- reaction Ru(CH3)Cp(CO)2* + H* → Ru(CH3)(CO)2* + CpH* on Ru(0001): optB88-vdW//rev-vdW-DF2 (remark: the same calculation in rev-vdW-DF2 missed its lab check; only an estimate, as no saddle converged) reaction barrier referenced to the separately adsorbed reactants 0.96 eV
- step in which adsorbed IrF$_6$ and adsorbed H react to give adsorbed IrF$_5$ and adsorbed HF on Ir(111): RPBE//rev-vdW-DF2 (remark: the saddle is only one stage's, and another may be higher; DFT didn't follow the whole path) reaction barrier referenced to the separately adsorbed reactants 1.21 eV
- reaction MoH2Cp2* + H* → MoHCp2* + H2* on Mo(110) precovered with 4.6 H per nm², 1.75 nm² cell: r2SCAN+rVV10//rev-vdW-DF2 (remark: the same calculation in rev-vdW-DF2 missed its lab check on clean surfaces' barriers; only an estimate, as no saddle converged) reaction barrier referenced to the separately adsorbed reactants 2.55 eV
- AlF* + H* → Al* + HF* on the W(110) surface: rev-vdW-DF2 (remark: this method missed its lab check) reaction barrier referenced to the separately adsorbed reactants 2.51 eV
- TiBr$_4$* + H* → TiBr$_3$* + HBr* on γ-TiAl(110) (Al termination): rev-vdW-DF2 (remark: this method missed its lab check; only an estimate, as no saddle converged) reaction barrier referenced to the separately adsorbed reactants 2.02 eV
- reaction Ni(dmap)* + H* → Ni* + Hdmap* on Al/Ni-terminated NiAl(110), Hdmap: 1-dimethylamino-2-propanol, dmap: 1-dimethylamino-2-propoxide: rev-vdW-DF2 (remark: this method missed its lab check) reaction barrier referenced to the separately adsorbed reactants 1.66 eV
- the reaction cod* + O* → cyclo[CCH2CH2CHCHCH2CH2CH]* + OH* on Rh(211), cod: 1,5-cyclooctadiene: RPBE//rev-vdW-DF2 reaction barrier referenced to the separately adsorbed reactants 1.48 eV
- surface reaction SiCH3* + H* → CH4* + Si* on the Ni/Si-terminated NiSi(111) surface: RPBE//rev-vdW-DF2 reaction barrier referenced to the separately adsorbed reactants 2.28 eV
- Al(CH$_3$)* + H* → Al* + CH$_4$* on the Ni(111) surface: r2SCAN+rVV10//rev-vdW-DF2 (remark: the same calculation in rev-vdW-DF2 missed its lab check) reaction barrier referenced to the separately adsorbed reactants 2.00 eV
- F* + H$_2$O* → OH* + HF* on Al-terminated θ-CuAl$_2$(001): rev-vdW-DF2 (remark: this method missed its lab check; a lower minimum lies just before the saddle) reaction barrier referenced to the separately adsorbed reactants 0.67 eV
- elementary step AlH(CH3)2* + RuCl4* → AlH(CH3)2Cl* + RuCl3* on Al-terminated RuAl(100): rev-vdW-DF2 (remark: this method missed its lab check) reaction barrier referenced to the separately adsorbed reactants 0.54 eV
- surface reaction MoO(OH)* + H* → MoO* + H$_2$O* on the Si-terminated (112) surface of tetragonal MoSi$_2$: RPBE//rev-vdW-DF2 (remark: the saddle is only one stage's, and another may be higher; DFT didn't follow the whole path) reaction barrier referenced to the separately adsorbed reactants 1.65 eV
- step in which adsorbed Al(C$_2$H$_5$)$_3$Cl and adsorbed TaCl$_4$ react to give adsorbed Al(C$_2$H$_5$)$_2$Cl and adsorbed Ta(C$_2$H$_5$)Cl$_4$ on Al-terminated Al$_3$Ta(110): optB88-vdW//rev-vdW-DF2 (remark: the same calculation in rev-vdW-DF2 missed its lab check; the program warned about an electronic state; the surface itself rearranges) reaction barrier referenced to the separately adsorbed reactants 1.60 eV
- elementary step AlH$_3$Br* + ScBr$_2$* → AlH$_2$Br* + ScHBr$_2$* on Al/Sc-terminated Al$_3$Sc(111): r2SCAN+rVV10//rev-vdW-DF2 (remark: the same calculation in rev-vdW-DF2 missed its lab check; a lower minimum lies just before the saddle; further bonds break past the saddle; the top lies below the separated reactants or products) reaction barrier referenced to the separately adsorbed reactants -0.08 eV
- the reaction RuCp2* + H* → Ru(Cp)* + CpH* on Ru/Si-terminated CsCl-type RuSi(110): r2SCAN+rVV10//rev-vdW-DF2 (remark: the same calculation in rev-vdW-DF2 missed its lab check; the path may rise further; only an estimate, as no saddle converged) reaction barrier referenced to the separately adsorbed reactants 0.19 eV